First-principles data

Ga2ZnGeO6 in R3 by DFT (r2SCAN) (remark: without LO-TO splitting) -> ω_max(Γ) 703 cm-1
BaLi₂Se₂ in I4/mmm by DFT (r2SCAN) -> hole conductivity effective mass (directional harmonic mean) 0.652 m₀
palladium (Pd), +1.6% uniaxial strain along [111], other dimensions held by optB88-vdW -> density of states within about 0.2 eV of the Fermi energy 2.343 states/eV per atom, ⟨vF⟩ 2.742 10⁵ m/s, direction-averaged ωp 7.005 eV, free-carrier plasma energy in the ab plane 7.104 eV, c-axis Drude plasma frequency 6.802 eV, bulk resistivity × MFP, directional mean 4.436 10⁻¹⁶ Ω m²; vs observed: unstrained Pd (Fm-3m): plasma energy 6.5 eV (crystalline, Drude fit), plasma energy 5.5 eV
γ-TiCu in P4/nmm, -2.4% biaxial strain in the (100) plane by EAM (force field) -> E_strain 1.797 meV/atom, average of the two in-plane principal stresses (tension taken as positive) -0.759 GPa
InTm₂ in P6₃/mmc, at 3 GPa by DFT-PBEsol -> near-EF spin polarization -89.88 %, maximum local spin moment 1.359 μB
ScIrAg6 in Fm-3m, on the lattice of ScIrRh6 by WC (remark: doubtful) -> density of states within about 0.2 eV of the Fermi energy 0.506 states/eV per atom
KRb₂CsH₄ in P4/mmm by PET-OMAD-S (machine-learned potential) (remark: doubtful: the cell and its end members may not have kept one structure) -> E_mix (ref. Rb₃KH₄ and Cs₃KH₄, both Pm3̄m) 6.137 meV/atom
PbBaTe₂ in R3m by DFT (r2SCAN) -> CBM effective mass 0.25 m₀